[DFT-PBEsol] MoSi2 (space group I4/mmm), randomly placed P atoms on Si sites, 3.2 per 100 lattice sites, or 5% of the Si sites: typical d_NN(P–P) = 5.13 Å, typical separation of P from its nearest Mo neighbour = 2.55 Å, typical separation of P from its nearest Si neighbour = 2.59 Å, typical d_NN(Mo–Mo) = 3.19 Å, typical separation of Mo from its nearest Si neighbour = 2.59 Å, typical d_NN(Si–Si) = 2.57 Å